Compound  Space group  Functional  Energy of formation [eV/atom]
Li3Cu3P2Se8  I-43m  r2SCAN+rVV10  -0.48
rhombohedral Li3SiS  R-3m  r2SCAN  -0.96